DFT results

With r2SCAN on HSE06 geometries, we obtain for substitutional osmium on the hafnium site (Os_Hf) in baddeleyite-type HfO2 (charge +3, spin 1/2, about C1 symmetry, nucleus: Os with 7 O at 1.83 to 2.16 Å, part of the defect and with the most spin) a N↑ − N↓ in the atom's Voronoi cell of 0.625 electrons.
Calculations on substitutional vanadium on the silicon site paired with substitutional scandium on the silicon site in 4H-SiC (4H polytype, charge +1, spin 1/2, on the quasi-cubic site of Si and the quasi-cubic site of Si, about C1 symmetry, nucleus: C with 3 Si at 1.86 to 1.88 Å and 1 Sc at 2.17 Å, with the most spin) with r2SCAN on HSE06 geometries yield a N↑ − N↓ in the atom's Voronoi cell of 0.509 electrons.